{"compound": "As2O3", "space_group": "Cc", "method": "HSE06", "computed band gap [eV]": 5.1, "lab value": "As2O3 (phase not stated): band gap = 4.0 eV"}
{"compound": "Li₁₁Ge₂Si₂", "space_group": "#12", "method": "r²SCAN", "volume [Å³ per atom]": 15}
{"compound": "AgSr₂Si₃", "space_group": "#69", "method": "r²SCAN", "density [g/cm³]": 4.25, "energy above competing phases [meV/atom]": -115, "cohesive energy [eV/atom]": 3.94, "states at Fermi level [per eV per atom]": 0.12}
{"compound": "YOBr2", "space_group": "C2/m", "method": "r2SCAN+rVV10", "energy of formation [eV per atom]": -2.4}
{"compound": "NiThH₃", "space_group": "#221", "method": "r²SCAN", "volume [Å³ per atom]": 10}
{"compound": "SnAl₂CdSb₄", "space_group": "#121", "method": "r2SCAN+rVV10", "computed Kane energy of the transition across the least direct gap [eV]": 10.01, "computed height of the onset of absorption above the band gap [eV]": 0.33}
{"compound": "1H-AlCaSi", "space_group": "#187", "system": "element: Ca", "method": "r²SCAN", "field gradient Vzz at Ca [10²¹ V/m²]": 0.67, "asymmetry η of the gradient at Ca": 0.00, "quadrupole coupling of ⁴³Ca [MHz]": 0.66, "frequency of ⁴³Ca's highest NQR line [MHz]": 0.14}
{"compound": "Ge₂I₃Cl", "space_group": "#156", "method": "r2SCAN+D4", "volume [Å³ per atom]": 34}
{"compound": "Pb₂InRh₃", "space_group": "#191", "method": "r2SCAN+rVV10", "highest plasma frequency of any direction [eV]": 6.97, "difference between the highest and the lowest plasma frequency [eV]": 4.26}
{"compound": "LiSb3O4Cl2", "space_group": "Amm2", "method": "r2SCAN+rVV10", "volume [Å³ per atom]": 16}
{"compound": "SnIrTh", "space_group": "#129", "method": "r²SCAN", "net moment [μB per atom]": 0.3}
{"compound": "BiLaCa", "space_group": "#139", "method": "PBEsol", "logarithmic mean energy of the phonons that couple [meV]": 9.3, "product of λ and the phonons' mean square energy [meV²]": 30}
{"compound": "NaCa", "space_group": "Pm-3m", "method": "r²SCAN", "volume [Å³ per atom]": 40}
{"compound": "Y₄As₃Se", "space_group": "#221", "method": "r²SCAN", "resistivity at 300 K of a square wire 8 nm wide in r2SCAN [μΩ cm]": 41.2, "product of density and phonon-limited resistivity at 300 K [μΩ cm g/cm³]": 113.0}
{"compound": "SnRb₂O₃", "space_group": "#36", "method": "HSE06", "computed least direct gap [eV]": 3.85}
{"compound": "TaO2(ClO2)", "space_group": "P321", "method": "r2SCAN+rVV10", "net moment [μB per atom]": 0.0}